With r2SCAN+rVV10, we obtain for a top Sr atom (originally bonded to 7 F) carrying 1 PMe3 on SrF$_{2}$ (111) surface (cell area 1.29 nm²) a Bader charge of the Sr atom of 1.70 e, a sum of the Bader charges of the ligands of 0.04 e, an outward relaxation of the Sr atom of 0.06 Å, a shortest strontium–surface bond length of 2.51 Å and a number of unbroken bonds between the Sr atom and the surface of 7.